formula & system & functional & remark & result \\
\hline
neutral N atom interacting with a neutral Mn atom in vacuum & lowest electronic state found, spin-unrestricted & scalar-relativistic LDA & unlike r2SCAN's & N↑ − N↓ at 0.15 Å separation 0.00; N↑ − N↓ at 0.5 Å separation 0.00; N↑ − N↓ at 0.6 Å separation 0.00; N↑ − N↓ at 0.7 Å separation 0.00; N↑ − N↓ at 1.4 Å separation 2 \\
neutral P atom interacting with a neutral Cr atom in vacuum & lowest electronic state found, spin-unrestricted & scalar-relativistic r2SCAN & - & N↑ − N↓ at 1.3 Å separation 3; N↑ − N↓ at 1.4 Å separation 3; N↑ − N↓ at 1.5 Å separation 3; N↑ − N↓ at 1.6 Å separation 3 \\
neutral He atom interacting with a neutral Se atom in vacuum & lowest electronic state found, spin-unrestricted & scalar-relativistic r2SCAN & - & N↑ − N↓ at 0.7 Å separation 0.00; N↑ − N↓ at 0.8 Å separation 0.00; N↑ − N↓ at 0.9 Å separation 0.00; N↑ − N↓ at 1 Å separation 0.00; N↑ − N↓ at 1.1 Å separation 0.00; N↑ − N↓ at 1.2 Å separation 0.00 \\
neutral He atom interacting with a neutral Nb atom in vacuum & lowest electronic state found, spin-unrestricted & scalar-relativistic r2SCAN & - & N↑ − N↓ at 0.3 Å separation 5; N↑ − N↓ at 0.35 Å separation 5; N↑ − N↓ at 0.4 Å separation 5; N↑ − N↓ at 0.45 Å separation 5; N↑ − N↓ at 0.5 Å separation 5; N↑ − N↓ at 0.6 Å separation 5 \\
an isolated pair of neutral Ca and V atoms & lowest electronic state found, spin-unrestricted & scalar-relativistic Hartree-Fock & unlike r2SCAN's & N↑ − N↓ at 0.9 Å separation 3; N↑ − N↓ at 1.1 Å separation 5; N↑ − N↓ at 1.2 Å separation 5; N↑ − N↓ at 1.3 Å separation 5; N↑ − N↓ at 1.4 Å separation 5; N↑ − N↓ at 2.4 Å separation 3 \\
neutral F atom interacting with a neutral Tc atom in vacuum & lowest electronic state found, spin-unrestricted & scalar-relativistic CCSD(T) & unlike r2SCAN's & N↑ − N↓ at 1.3 Å separation 0.00 \\
neutral Cr atom interacting with a neutral Fe atom in vacuum & lowest electronic state found, spin-unrestricted & scalar-relativistic ωB97M-V & unlike r2SCAN's & N↑ − N↓ at 0.2 Å separation 0.00 \\
neutral Ne atom interacting with a neutral Mg atom in vacuum & lowest electronic state found, spin-unrestricted & scalar-relativistic MP2 & unlike r2SCAN's & N↑ − N↓ at 0.1 Å separation 4 \\